{"compound": "Ti3Mn3InAs", "space_group": "Amm2, orthorhombic", "method": "PET-OMat-S (machine-learned potential)", "frequency of the lowest Γ-point optical mode (negative values denote imaginary frequencies) [cm^-1]": -29.00}
{"compound": "Hf2ZrSn3N8", "space_group": "P1, triclinic", "method": "MACE-MPA-0 (machine-learned potential)", "frequency of the lowest Γ-point optical mode (negative values denote imaginary frequencies) [cm^-1]": 59.77}
{"compound": "InGaSb2", "space_group": "P3m1", "system": "-1% biaxial strain in the (10-10) plane", "method": "GGA-PBEsol", "frequency of the lowest Γ-point optical mode (negative values denote imaginary frequencies) [cm^-1]": 26.98}
{"compound": "BaCa2PbO", "space_group": "P4/mmm, tetragonal", "method": "MACE-MPA-0 (machine-learned potential)", "frequency of the lowest Γ-point optical mode (negative values denote imaginary frequencies) [cm^-1]": 52.19}
{"compound": "RbLiFBr", "space_group": "R3m, rhombohedral", "method": "SevenNet-l3i5+D3(BJ) (machine-learned potential)", "frequency of the lowest Γ-point optical mode (negative values denote imaginary frequencies) [cm^-1]": -69.05}
{"compound": "MgH2SeO5", "space_group": "C2/c, monoclinic", "system": "on the lattice of MgH2SO5", "method": "SevenNet-l3i5 (machine-learned potential)", "frequency of the lowest Γ-point optical mode (negative values denote imaginary frequencies) [cm^-1]": 62.24}
{"compound": "HgZnS2", "space_group": "P3m1, trigonal", "method": "DFT-LDA", "frequency of the lowest Γ-point optical mode (negative values denote imaginary frequencies) [cm^-1]": 33.93}
{"compound": "SbVC2", "space_group": "P63mc, hexagonal", "method": "PET-MAD-S 1.6 (machine-learned potential)", "frequency of the lowest Γ-point optical mode (negative values denote imaginary frequencies) [cm^-1]": 52.12}
{"compound": "CsCuO2", "space_group": "Cmcm, orthorhombic", "method": "GGA-PBEsol", "frequency of the lowest Γ-point optical mode (negative values denote imaginary frequencies) [cm^-1]": 54.75}
{"compound": "InScAl2N4", "space_group": "P3m1", "method": "PET-MAD-S 1.6 (machine-learned potential)", "frequency of the lowest Γ-point optical mode (negative values denote imaginary frequencies) [cm^-1]": 88.34}
{"compound": "TlGaBi2", "space_group": "P4/mmm", "method": "PET-MAD-S 1.6 (machine-learned potential)", "remark": "doubtful: it relaxed to a cell whose proportions differ from the given one's by over 8%", "frequency of the lowest Γ-point optical mode (negative values denote imaginary frequencies) [cm^-1]": 21.31}
{"compound": "aluminium nitride (AlN)", "system": "+3.6% biaxial strain in the (0001) plane", "method": "PBE+D4", "frequency of the lowest Γ-point optical mode (negative values denote imaginary frequencies) [cm^-1]": 250.6, "relative permittivity εr (electronic contribution, averaged over directions)": 4.610, "experiment": "unstrained AlN (P63mc): electronic permittivity = 4.6"}